## Ti6Al3C2N [Cm], +2.4% biaxial strain in the (010) plane, other dimensions held
MACE-MPA-0 (machine-learned potential) results
remark: without LO-TO splitting
top optical phonon: 612 cm⁻¹

## La2PdCuAl4 [Amm2]
PET-MAD-S 1.6 (machine-learned potential) results
shear modulus (Hill average): 35.38 GPa
Young's modulus (Hill average): 91.64 GPa
Poisson's ratio (Hill average): 0.295
longitudinal speed of sound in a polycrystal: 4.695 km/s
transverse speed of sound in a polycrystal: 2.531 km/s
elastic Debye temperature: 305.4 K